Ga9Pd2Yb3 (space group Immm), (011) face, half a plane of Ga termination above YbGa
functional: r2SCAN
E_vac − EF: 3.82 eV

PuTe3 (space group Cmcm), (010) face, 2 Te termination above Pu
functional: r2SCAN+rVV10
E_vac − EF: 5.04 eV

Ru (ruthenium metal), (10-10) face, Ru termination above Ru
functional: r2SCAN
E_vac − EF: 4.77 eV
experiment: work function 4.6 eV (single crystal, (10-10) face, recommended from several methods)

RuZn3 (space group I4/mmm), (101) surface, ending in Zn over Zn and Ru
functional: r2SCAN
E_vac − EF: 4.23 eV

Hg3S2Se (space group Cmc21), (001) face, half a plane of Hg termination above Hg
functional: r2SCAN+rVV10
E_vac − EF: 5.34 eV

Al45V7 (space group C2/m), (100) face, 2 Al termination above 2 Al and 2 Al
functional: r2SCAN
E_vac − EF: 4.17 eV

Au4Sb3Sn (space group Pm-3m), (100) face, Au2SnSb termination above Au2Sb2
functional: r2SCAN
E_vac − EF: 4.51 eV

DyFe2Ge2 (space group I4/mmm), (001) face, Dy termination above Ge
functional: r2SCAN
E_vac − EF: 2.54 eV

Hf2InN (space group P63/mmc), (10-11) face, half a plane of N termination above In
functional: r2SCAN
E_vac − EF: 3.87 eV

CaLaZn3 (space group Cmcm), (001) face, CaLaZn3 termination above CaLaZn3
functional: r2SCAN
E_vac − EF: 3.22 eV

Zr3Co (space group Cmcm), (001) surface, ending in Zr over ZrCo
functional: r2SCAN
E_vac − EF: 2.99 eV

SrZr4Se8 (space group R-3m), (0001) surface, ending in half a plane of Sr over 4 Se
functional: r2SCAN+rVV10
E_vac − EF: 2.50 eV

FeNi (space group C2/m), (001) face, Ni termination above Fe
functional: r2SCAN
E_vac − EF: 4.58 eV

Au2CaGa4Y (space group Amm2), (011) face, Ca termination above Au
functional: r2SCAN
E_vac − EF: 2.75 eV

Ba5BiIn2 (space group I4/mcm), (001) face, 2 Ba termination above BaIn2
functional: r2SCAN
E_vac − EF: 2.17 eV

As3PSe2Y6 (space group C2/m), (001) face, As termination above Y and Se
functional: r2SCAN
E_vac − EF: 4.60 eV

Cr4CuMnSe8 (space group F-43m), (100) face, 2 Se termination above Cr2Se2
functional: r2SCAN
E_vac − EF: 5.64 eV

Ca5Ga3 (space group I4/mcm), (101) face, Ga termination above Ca and Ca
functional: r2SCAN
E_vac − EF: 3.19 eV

infinite-layer LaNiO2, (101) face, half a plane of O termination above LaNiO
functional: r2SCAN
E_vac − EF: 3.07 eV

In3IrPtTi3 (space group P-6), (0001) face, 3 Ti termination above IrPtIn3
functional: r2SCAN
E_vac − EF: 2.99 eV

AsSbSr (space group P21/m), (001) face, half a plane of Sr termination above Sb
functional: r2SCAN+rVV10
E_vac − EF: 1.96 eV

GdPdZn (space group P-62m), (10-10) surface, ending in half a plane of Zn over GdPdZn
functional: r2SCAN
E_vac − EF: 3.68 eV

ZnZr2 (space group I4/mmm), (101) face, Zr termination above Zn
functional: r2SCAN
E_vac − EF: 3.29 eV

N3Sc2Zr (space group Immm), (011) face, N termination above Zr
functional: r2SCAN
E_vac − EF: 4.16 eV

HfZrSbP (space group P63mc), (0001) surface, ending in half a plane of Sb over Zr
functional: r2SCAN
E_vac − EF: 5.21 eV

Fe6Ga6Hf (space group Immm), (010) face, HfGa4 termination above Ga
functional: r2SCAN
E_vac − EF: 4.73 eV

B4La2Ni5 (space group C2/m), (001) face, half a plane of Ni termination above La
functional: r2SCAN
E_vac − EF: 2.55 eV

BCo6Ti2 (space group Fm-3m), (100) face, Co4B termination above Co
functional: r2SCAN
E_vac − EF: 4.96 eV

Au3Ca3In (space group Pnma), (001) face, CaAu termination above Au
functional: r2SCAN
E_vac − EF: 3.14 eV

NTi2Zn MAX phase, (10-11) face, Zn termination above Ti
functional: r2SCAN
E_vac − EF: 3.72 eV

GaO2V (space group R-3m), (01-15) face, half a plane of Ga termination above O
functional: r2SCAN
E_vac − EF: 3.76 eV

RhAs3 (rhodium triarsenide) (space group Im-3), (100) face, As termination above As and Rh
functional: r2SCAN
E_vac − EF: 5.23 eV